We ran HSEsol on cubic NiZn3Ru4P4 (space group #215) and found that its mean atomic volume is 13.5 Å3/atom.
When tetragonal Ga2NbTiAs2 (space group #99) (using the TiNbSi2As2 cell parameters) is calculated with HSE (remark: without LO-TO splitting), the highest-frequency Γ mode without LO–TO splitting is 315 cm^-1.
When tetragonal SnHg2GeP4 (space group #82) (using the Hg2SnSiP4 cell parameters) is calculated with r²SCAN (remark: without LO-TO splitting), the highest-frequency Γ mode without LO–TO splitting is 379 cm^-1.
We ran mBEEF on monoclinic ZnBe2MgSe2S2 (space group #3) (remark: doubtful: the cell isn't fully relaxed) and found that its mean atomic volume is 19.1 Å3/atom.
When tetragonal Sn2Rh (space group #140) (biaxially strained by +2% in the (001) plane, cell otherwise fixed) is calculated with MACE-MPA-0 (machine-learned potential), the E(ε) − E(0) is 13.00 meV atom⁻¹ and the average in-plane stress (tensile positive) is 4.863 GPa.
We ran r²SCAN on orthorhombic Hg2SeTe (space group #31) and found that its ρ is 7.784 g/cm³, its avg. NN distance rNN is 2.718 angstrom, its lattice parameter a is 4.514 angstrom, its length of lattice vector b is 9.031 angstrom, its lattice constant c is 6.361 angstrom and its Hg-site bond length averaged over the 4 nearest neighbours is 2.764 angstrom.
When monoclinic Nb2Mg2IBr7 (space group #8) is calculated with r²SCAN+D3(BJ), the Nb-site bond length averaged over the 6 nearest neighbours is 2.730 angstrom.
We ran r²SCAN on monoclinic ZnHgBe2Se4 (space group #8) and found that its computed direct band gap is 1.549 eV.